First-principles data

Q: What does r²SCAN+rVV10 give for Sb_Te in Li2 O6 Pd1 Te1 (R3) (1 out of 4)?
A: The net spin moment of the cell is 1 μB and the largest spin moment on one atom is 0.112 μB.

Task: estimate the DFT-r2SCAN result for the Al3 Ge2 Mn1 Y3(101̄0) surface (P6̄2m) (6.0 Å thick layer) (remark: not the ground state).
Answer: surface energy 1.30 J/m2

Q: What does DFT-HSE06 give for the (11-20) surface of TiNb2Ru3 (P-3m1) (8.8 Å film) (remark: doubtful: it includes the strain energy of another functional's geometry)?
A: The surface energy is 2.12 J/m2.

Task: estimate the DFT-HSE06 result for neutral Oᵢ in H3 Lu1 (P3̄c1) (24 atoms/cell).
Answer: computed widest gap near the Fermi level 1.681 eV and computed gap between filled and empty levels 1.681 eV

Q: What does rev-vdW-DF2 give for Ga substituting for Si (site 5 of 6) in Ti3VSi8 (C2) (1 in 24)?
A: The density of states within about 0.4 eV of the Fermi level is 0.357 states/eV per atom.

Task: estimate the DFT (LDA) result for the Cr1 V8(101) surface (I4/mmm) (5.6 Å thick layer).
Answer: density of states within about 0.2 eV of the Fermi level 1.492 states/eV per atom

Task: estimate the DFT-HSE06 result for Sr_La in Al2 Ga2 La1 (I4/mmm) (1 out of 9) (remark: doubtful: it includes the strain energy of another functional's geometry).
Answer: substitution energy 0.88 eV

Q: What does WC give for the Hf1 O4 W1(110) surface (I4₁md) (4.8 Å thick layer) (remark: doubtful: it includes the strain energy of another functional's geometry)?
A: The surface energy is 1.62 J/m2.

Q: What does TM give for the Ba2 F1 O3 Y1(100) surface (P4/nmm) (10.8 Å thick layer) (remark: doubtful: it includes the strain energy of another functional's geometry)?
A: The surface energy is 0.75 J/m2.

Task: estimate the DFT-PBEsol result for the D019 Ti₃Sn(0001) surface (4.7 Å thick layer).
Answer: density of states within about 0.2 eV of the Fermi level 1.957 states/eV per atom

Task: estimate the PET-MAD-S 1.6 (machine-learned potential) result for ordered Pd₃Te₀.₅Se₃.₅ (Cm) (remark: doubtful: it includes the strain energy of another functional's geometry).
Answer: formation energy -0.26 eV/atom

Task: estimate the SevenNet-0 (machine-learned potential) result for In1 Se3 Y1 (P2₁/m).
Answer: volume 32.2 Å³/atom

Task: estimate the rev-vdW-DF2 result for Ag1 Au1 O2 (P2₁/m).
Answer: formation energy -0.15 eV/atom

Q: What does DFT-PBEsol give for the Ir5 W4 Zn1(110) surface (P4/mmm) (7.8 Å thick layer)?
A: The surface energy is 3.57 J/m2.

Task: estimate the DFT (LDA) result for a neutral Pb interstitial in MgPb3SnS5 (Cm) (30-atom cell).
Answer: computed widest gap near the Fermi level 0.379 eV and computed gap between filled and empty levels 0.379 eV

Q: What does optPBE-vdW give for the Ge1 N1 Sc2(112̄0) surface (P6₃/mmc) (8.0 Å thick layer) (remark: doubtful: it includes the strain energy of another functional's geometry)?
A: The surface energy is 1.66 J/m2.

Task: estimate the DFT-PBEsol result for LiHTe (Pmc21).
Answer: volume 22.3 Å³/atom

Task: estimate the DFT-HSE06 result for the (101) surface of Hf4CoP (P4/mcc) (6.1 Å film) (remark: doubtful: it includes the strain energy of another functional's geometry).
Answer: surface energy 1.93 J/m2

Q: What does AM05 give for the Ba2 S3 Sr1(101̄0) surface (P3̄m1) (11.4 Å thick layer)?
A: The surface energy is 0.99 J/m2.

Task: estimate the DFT-PBEsol result for neutral V_P in P2 Pd5 Sr2 (P4/mmm) (36-atom simulation cell, with respect to the elemental phases).
Answer: formation energy 2.06 eV

Task: estimate the DFT-HSE06 result for the (100) surface of K3VO4 (I-42m) (5.6 Å film).
Answer: electron affinity 0.73 eV

Q: What does DFT-r2SCAN give for the Ir1 Mg1 Sc2(110) surface (Fm3̄m) (11.7 Å thick layer)?
A: The surface energy is 1.33 J/m2.

Task: estimate the DFT-HSE06 result for neutral Ag_As (site 2 of 2) in Ag1 As5 Ba8 (I4̄) (28 atoms/cell).
Answer: computed widest gap near the Fermi level 0.830 eV, computed gap between filled and empty levels 0.200 eV, net spin moment of the cell 2 μB and largest spin moment on one atom 0.156 μB

Q: What does vdW-DF3-opt1 give for Be_Pb (site 2 of 2) in O4 Pb3 (Pbam) (1 out of 12)?
A: The substitution energy is -1.68 eV.

Task: estimate the WC result for Cu3 Pt5 (R3̄m).
Answer: density of states within about 0.4 eV of the Fermi level 0.775 states/eV per atom

Task: estimate the DFT-r2SCAN result for Ag1 Ni1 Zn4 (C2/m).
Answer: computed band gap 0.00 eV

Task: estimate the r²SCAN+SOC result for the (101) surface of YCu4Zn2 (I4/mmm) (7.8 Å film) (remark: doubtful: it includes the strain energy of another functional's geometry).
Answer: surface energy 1.59 J/m2

Task: estimate the DFT-r2SCAN result for Cu2 Sc3 Zn1 (P4/mmm).
Answer: density of states within about 0.4 eV of the Fermi level 0.713 states/eV per atom

Task: estimate the DFT-HSE06 result for Cd3 K1 Li1 O4 (Cm).
Answer: formation energy -1.23 eV/atom

Q: What does MVS give for the (110) surface of Sc5CN4 (I4/m) (10.1 Å film)?
A: The work function is 3.69 eV.

Q: What does DFT-r2SCAN give for the Ag3 Al3 Co1(112̄0) surface (R3m) (7.1 Å thick layer) (remark: doubtful: the cells may differ in a second way, such as a distortion that only some of them made, so their differences needn't come from the stated change)?
A: The density of states within about 0.2 eV of the Fermi level is 0.337 states/eV per atom and the spin polarisation near the Fermi level is -16.34 %.

Task: estimate the r²SCAN+SOC result for Zr_Th (8-fold site) in Pb3 Th5 (P6₃/mcm) (1 out of 20) (remark: doubtful: it includes the strain energy of another functional's geometry).
Answer: substitution energy 0.19 eV